| formula | functional | result |
|---|---|---|
| orthorhombic Zn2SnO4(001) [spinel (100)]/h-YInO3(10-10) heterostructure | r2SCAN+rVV10 with HSE06 band edges | hole barrier from Zn2SnO4 into YInO3 0.10 eV; electron barrier from YInO3 into Zn2SnO4 -0.66 eV |
| tetragonal Ag2BaGeS4(110)/tetragonal ZrO2(100) heterostructure | r2SCAN+rVV10 with HSE06 band edges | hole barrier from Ag2BaGeS4 into ZrO2 3.01 eV; electron barrier from ZrO2 into Ag2BaGeS4 -1.06 eV |